Computed values

HSE06 gives C on O's site next to Zn on Ga's site in beta-Ga2O3 in C2/m (charge 0, spin 1/2, on the Ga site with 4 O at a mean 1.84 Å and the O site with 3 Ga at a mean 1.87 Å, about C1 symmetry, nucleus: Ga with 3 O at 1.84 to 1.88 Å and 1 C at 1.99 Å, 1.99 Å from the atom with the most spin) (remark: the isotropic part lacks core polarization) a ⁶⁹Ga A-tensor eigenvalue of least magnitude of 7.74 MHz, a ⁶⁹Ga A-tensor eigenvalue of intermediate magnitude of -26.4 MHz and a ⁶⁹Ga A-tensor eigenvalue of largest magnitude of -29.2 MHz.